BiAs3Se3Te3, 2D sheet, keeping the BiSb3Se3Te3 lattice by PBEsol -> ionization energy 5.4 eV
PbBi2Se4, sheet, +3% uniaxial strain in its plane, at right angles to a shortest lattice vector, other dimensions held by PBE -> ionization energy 6.0 eV
SnSSe, 2D sheet by PBE (remark: doubtful) -> ionization energy 6.1 eV
GeSe, sheet, +0.8% uniaxial strain along a shortest lattice vector by WC -> ionization energy 4.4 eV
Hf2TiS3Se3, 2D sheet, both in-plane lattice constants changed by +3% by HSE06 (remark: doubtful) -> ionization energy 6.4 eV
tungsten telluride (WTe2), 2D sheet by revPBE -> ionization energy 4.6 eV
Sb2Te2Se, 2D sheet by HSE06@PBE -> ionization energy 5.2 eV
GeSb2STe3, 2D sheet by PBEsol (remark: doubtful) -> ionization energy 4.5 eV